LAK on r²SCAN geometries gives a Zn atom (bonded to 4 O; 3.96 Å from the defect) at an O vacancy (charge 0; the missing O was bonded to 3 In and 1 Zn; nearest metals In at 1.8 Å, In at 2.0 Å, Zn at 2.5 Å, In at 2.7 Å and In at 3.5 Å) in a-In-Zn-O (cation ratio In:Zn = 1:3) (remark: such values missed their lab check; a learned potential made the glass; it may ionize in a larger cell; the sign means little, as η is near 1) a C_Q(⁶⁷Zn) of 23.3 MHz.